DFT results

tetragonal PdBaP (I41md), (100) facet, thickness t = 8.7 Å by HSE (remark: doubtful: it includes the strain energy of another functional's geometry) -> surface energy 0.74 J/m^2
tetragonal Au4MnHf (P4/mmm) by HSE -> net magnetic moment μ 0.71 μ_B/atom
orthorhombic BiSbTe3 (Pmn21), 2D sheet, 1 ML by DFT-LDA -> calculated band gap 0.83 eV
Zr8CO3 (C2/m), neutral C interstitial, 36-atom cell by MS-PBEl -> electronic density of states near the Fermi level (within about 0.4 eV) 0.501 states/eV per atom
monoclinic Ga5Mg (C2/m), (110) facet, thickness t = 7.3 Å by DFT-LDA -> WF 4.11 eV
monoclinic FeSeS (P21/c), (010) facet, thickness t = 8.3 Å by r²SCAN -> ionization potential (IP) 5.10 eV
tetragonal PdRhBaSb2 (P4/nmm) by PET-MAD-S 1.6 (machine-learned potential) -> V/N 23.7 Å³ per atom
trigonal BiIn2Ni2 (P3m1), (11-20) facet, thickness t = 8.8 Å by GGA-PBEsol -> electronic density of states near the Fermi level (within about 0.2 eV) 0.510 states/eV per atom
monoclinic AlWO4 (C2/m), (110) facet, thickness t = 14.5 Å by HSE -> surface energy 1.50 J/m^2
monoclinic SnNb2Te6 (C2/m) by rVV10 -> electronic density of states near the Fermi level (within about 0.4 eV) 0.584 states/eV per atom, G_VRH 15.45 GPa, polycrystalline Young's modulus (Hill) 40.31 GPa, Γ-point frequency of the computational cell's topmost phonon branch 223.1 cm-1, Poisson's ratio from the Hill-averaged bulk and shear moduli 0.304
triclinic AuTa2 (P-1) by EAM (force field) (remark: doubtful: it relaxed to a cell whose proportions differ from the given one's by over 8%) -> V/N 18.4 Å³ per atom
rhombohedral AuPd6Ba2B (R-3m), Co(Pd) center, on 1 of 24 sublattice sites by r²SCAN -> electronic density of states near the Fermi level (within about 0.4 eV) 0.280 states/eV per atom, spin polarisation in the vicinity of the Fermi level -5.61 %, total spin moment m_s of the cell 1.774 Bohr magnetons, maximum atom-resolved spin moment 1.827 Bohr magnetons
ScHf3Pt2, (110) film, about 8 Å thick (on the ordered crystal's own axes), with Li for the outermost Sc by HSE -> calculated band gap 0.00 eV
IrP2 (P21/c), (010) surface, 5.8 Å film by HISS -> calculated direct band gap 1.365 eV
orthorhombic NbZr3C4 (Cmmm), Mn(Zr) center (site 1 of 2), on 1 of 12 sublattice sites by r²SCAN -> lattice parameter a 6.557 angstrom, length of lattice vector b 9.261 angstrom, cell parameter along the c axis 3.270 angstrom, mean dopant–neighbour distance over the 6 closest atoms 2.323 angstrom, relative change in mean atomic volume -1.113 %
Ag2Cu7 (C2/m), neutral Cu vacancy (next to 4 Ag and 7 Cu), 27-atom cell, Ag-rich by r²SCAN -> formation enthalpy 0.86 eV
tetragonal Pt2BaAs2 (I4/mmm), H(i)^0 center, vs. pure elements, 25 atoms/cell by r2SCAN+SOC (remark: doubtful: it includes the strain energy of another functional's geometry) -> formation enthalpy -0.27 eV
monoclinic GaBaLiP2 (C2/m), (100) facet, thickness t = 10.8 Å by r²SCAN -> ionization potential (IP) 3.31 eV
trigonal Ti3Hf3Ge2Si (P31m) by mBEEF -> electronic density of states near the Fermi level (within about 0.4 eV) 0.602 states/eV per atom
triclinic SbAsN2O2 (P1) by vdW-DF2 -> V/N 18.7 Å³ per atom
SrMgLaIn (F-43m), (110) surface, 11.2 Å film by HSE03 -> WF 3.21 eV
Bi2In8Au, (100) thin film, about 8 Å thick, orientation given in the ordered crystal's axes, with tin in place of the outermost indium by HSE -> calculated band gap 0.00 eV
cubic SnIn3 (Pm-3m) by DFT-LDA (remark: doubtful) -> electronic density of states near the Fermi level (within about 0.2 eV) 0.395 states/eV per atom, Fermi-surface average of v_F 11.51 10⁵ m/s
triclinic Pb7S5Se2 (P-1), (010) facet, thickness t = 8.5 Å by WC -> ionization potential (IP) 4.40 eV